CrCo5 (Cmmm); MACE-MPA-0 (machine-learned potential); bulk elastic modulus: 202 GPa
V5CoSi2 (P-4m2), +3.6% axial strain in the [110] direction; r²SCAN; mean atomic volume: 13 Å³/atom
TaAs (I41md), +2% uniaxial strain along [100], other dimensions held; r²SCAN; calculated band gap: 0.0 eV
Nb5O2 (I4/mmm); r2SCAN+D3(BJ); enthalpy of formation: -1.1 eV/atom
Sc3FeN (Pm-3m); PBEsol; lowest optical phonon frequency at Γ (imaginary shown as negative): 94.76 cm^-1
Rh5Pt (P-62m); r2SCAN+SOC; DOS within ~0.2 eV of EF: 1.749 states/eV per atom
IrCo4Rh2 (R3m); MACE-MPA-0 (machine-learned potential); enthalpy of formation: 0.1 eV/atom
Ti3FeCu (Fmmm); SOGGA (remark: doubtful: it includes the strain energy of another functional's geometry); enthalpy of formation: -0.1 eV/atom
ordered ZnS0.125Se0.25Te0.625 (Pmm2); GAM (remark: doubtful: it includes the strain energy of another functional's geometry); enthalpy of formation: -0.4 eV/atom
ZnAl2SnN4 (Pm), (001) biaxial strain, ε = +1%; LDA; strain-induced change in total energy: 2.556 meV per atom; avg. in-plane stress (+ = tension): 3.471 GPa
CrRu2Ir6 (C2/m), (001) biaxial strain, ε = +1.6%; r2SCAN-L; calculated band gap: 0.0 eV
NaHgSe (C2/m), +2% axial strain along [001] at fixed cross-section; r²SCAN; me*: 0.37 m_0
Al7As3Bi4 (R3m); SevenNet-l3i5 (machine-learned potential); C44: 15.20 GPa; polycrystalline Poisson's ratio ν (Hill average): 0.344; longitudinal acoustic velocity (polycrystalline average): 3.599 km s⁻¹; isotropic aggregate VS: 1.754 km s⁻¹; elastic Debye temperature θD: 191.4 K
YNi4B (P6/mmm), -0.5% biaxial strain in the (0001) plane; r²SCAN; DOS within ~0.4 eV of EF: 0.552 states/eV per atom; strain-induced change in total energy: 0.663 meV per atom; avg. in-plane stress (+ = tension): -1.558 GPa
LaPtGe (P63/mmc); TM; DOS within ~0.2 eV of EF: 0.941 states/eV per atom
CdMg2S2Se (R3m); PET-OMAD-S (machine-learned potential) (remark: without LO-TO splitting); highest optical phonon frequency at Γ: 330 cm^-1
B19 WIr (Pmma), -1.2% axial strain in the [001] direction; HSE06; calculated band gap: 0.0 eV
Ti2TaV3C4 (P-3m1), P = 4 GPa; HSE06; calculated band gap: 0.0 eV
CsPbBr3 (R-3c); mBEEF; enthalpy of formation: -1.5 eV/atom
Zr3Ge4 (Cmcm); optB88-vdW (remark: doubtful: it includes the strain energy of another functional's geometry); enthalpy of formation: -0.6 eV/atom
Fe2ZnGa (I4/mmm); r²SCAN; net magnetic moment μ: 0.0 μB/atom
BaAlCuS3 (Cmcm); WC; 50th-percentile optical transition energy: 5.237 eV
PbMg2S3 (P3m1); HSE06; calculated band gap: 2.2 eV
TiV6Mn2 (C2/m); PBEsol; mean atomic volume: 13 Å³/atom